DFT results

Task: estimate the HSE06-D3//r²SCAN+rVV10 result for 1,3-butadiene adsorbed on α-cristobalite SiO2(101) with 4.9 single silanols per nm² (intact molecule, surface coverage 0.61 nm^-2) (remark: the same calculation in r2SCAN+rVV10 missed its lab check).
Answer: adsorption energy (negative if bound) -0.52 eV

Task: estimate the optB88-vdW//rev-vdW-DF2 result for MoOBr2 adsorbed on Mo(321) (remark: the same calculation in rev-vdW-DF2 missed its lab check; a pose with a barely broken bond is lower; some starts fell apart, so it may be short-lived).
Answer: adsorption energy E_ads (negative = bound) -6.35 eV and ΔE_form (ref. Mo(s), HBr(g), H2O(g), H2(g)) -5.73 eV

Q: What does HSE06-D3//r²SCAN+rVV10 give for SiH2I2 on an amorphous Al2O3 film surface with [OH] = 7.2 nm⁻² (intact molecule, surface coverage 0.90 nm^-2) (remark: not checked against measurements; partly dissociated, with a bond stretched by over 18%; one small patch, and a learned potential made the glass; the surface is metastable, as it has a lower form; a bond of the surface opens)?
A: The adsorption energy (negative if bound) is -1.60 eV.

Q: What does vdW-DF2 give for SiF4 adsorbed on bare TiN(100) (coverage 0.86 per nm², intact) (remark: the same calculation in r2SCAN+rVV10 missed its lab check)?
A: The adsorption energy (negative if bound) is -1.17 eV.

Task: estimate the RPBE//rev-vdW-DF2 result for Ru(C6H6)(chd) adsorbed on Ru(0001) precovered with 7.5 H per nm² (1.59 nm² cell, chd: 1,3-cyclohexadiene) (remark: the same calculation in rev-vdW-DF2 missed its lab check on clean surfaces).
Answer: adsorption energy E_ads (negative = bound) 0.40 eV and coverage-induced change in adsorption energy from the clean surface (positive if weaker) 0.20 eV

Task: estimate the optB88-vdW//rev-vdW-DF2 result for CH2CHCHCH2 adsorbed on Si-terminated tetragonal MoSi2(112) (remark: the same calculation in rev-vdW-DF2 missed its lab check).
Answer: adsorption energy E_ads (negative = bound) -2.27 eV and formation energy referenced to gas-phase CH4 and H2 2.43 eV

Q: What does HSE06-D3//r²SCAN+rVV10 give for ZnEt2 adsorbed on amorphous HfO2 with 6.7 OH per nm² (coverage 0.84 per nm², intact) (remark: not checked against measurements; one small patch, and a learned potential made the glass)?
A: The adsorption energy (negative if bound) is -1.16 eV.

Task: estimate the r²SCAN+rVV10 in VASP result for TiF4 adsorbed on bare Ge(100), with buckled dimers (p(2×2)) (coverage 0.78 per nm², intact) (remark: this method missed its lab check).
Answer: adsorption energy (negative if bound) -0.67 eV